At the HSE level, Al5N2P2Sb in Cm (remark: doubtful: it includes the strain energy of another functional's geometry) shows an energy relative to the composition-weighted average of Al5N2P3 and Al5N2Sb3 in their Imm2 forms of 13.04 meV/atom.